Simulation summary

V3W (P4/mmm), neutral V-on-W antisite, 32-atom cell, W-rich by DFT (PBEsol) -> ΔEf 0.20 eV